{"formula": "CGe5Si2", "sg": "Cm", "case": "neutral C vacancy defect (Vac_{C}), periodic cell with 32 atoms", "xc": "GFN1-xTB (tight binding)", "electronic DOS in a window of about ±0.4 eV centered on the Fermi energy [states/eV per atom]": 0.266}
{"formula": "ZrTa2MoSi2", "sg": "Fmm2", "xc": "AM05", "electronic DOS in a window of about ±0.4 eV centered on the Fermi energy [states/eV per atom]": 0.692}
{"formula": "As3Ga5Te3", "sg": "Pmm2", "case": "Cd substitutional on Ga (Cd_{Ga}) (next to 3 As and 1 Te), 1 out of 15", "xc": "vdW-DF2", "electronic DOS in a window of about ±0.4 eV centered on the Fermi energy [states/eV per atom]": 0.131}
{"formula": "ZrCu3", "sg": "C2/m", "case": "neutral Cu-on-Zr antisite (16-fold site), 36-atom cell", "xc": "DFT (r2SCAN)", "electronic DOS in a window of about ±0.4 eV centered on the Fermi energy [states/eV per atom]": 0.750}